First-principles data

Within r²SCAN, Sr2Sc2O2S3 [C2/m] is found to have an enthalpy of formation of -2.81 eV atom⁻¹.